DFT results

Calculations on Ca$_{2}$Mg$_{6}$Ge$_{3}$ [P$\bar{6}$2m] with r2SCAN yield a reflectivity at 450 nm of 52 %, a reflectivity at 550 nm of 51 %, a reflectivity at 633 nm of 47 % and a reflectivity at 650 nm of 46 %.
With r2SCAN+U, we obtain for cubic perovskite potassium nickel trifluoride a shear modulus of 46.1 GPa, a Young's modulus of 117 GPa, a Poisson ratio (ν) of 0.27, a mass per unit volume of 3.97 g/cm^3, an incompressibility K of 86.0 GPa and a universal anisotropy index A^U of 0.23. In the lab, it shows a shear modulus of 45.6 GPa (perovskite, 298 K, Hill average of measured single-crystal constants, ultrasonic pulse), a Poisson's ratio of 0.273 (perovskite, 298 K, Hill average of measured single-crystal constants, ultrasonic pulse), a density of 3.99 g/cm³ (perovskite) and a bulk modulus of 85.07 GPa (cubic perovskite, 298 K, adiabatic, from single-crystal elastic constants, ultrasonic pulse).
With r2SCAN, we obtain for CoNiPd [I4mm] a formation energy from the elements of 0.0 eV atom⁻¹.
Calculations on Ca$_{2}$Rh$_{4}$ZnGe$_{3}$ [P$\bar{4}$m2] with r2SCAN (remark: metallic, and in good metals electrons carry most of the heat) yield a K/μ of 3.22, a longitudinal wave velocity of 4.96 km/s, a shear-wave speed c$_{s}$ of 2.32 km/s, a Debye-averaged speed of sound of 2.62 km/s, a Debye temperature (Θ$_{D}$) of 299 K and a minimum phonon thermal conductivity of 0.79 W/m·K.